Simulation summary

With HSE06 at r2SCAN's lattice, we obtain for Si on Hf's site next to a vacancy of O in HfSiO4 (space group I41/amd) (charge +2, Cs symmetry) an average Si–O bond length (6 bonds of the defect Si, 96-site supercell) of 1.867 Å. Calculations on Si substituting for In in bixbyite indium oxide (space group Ia-3) (q = +1, point group S6) with PBEsol at r2SCAN's lattice (remark: further local modes may be missing) yield a mean separation of the defect's silicon atom from 6 neighbouring oxygen atoms of 1.867 Å.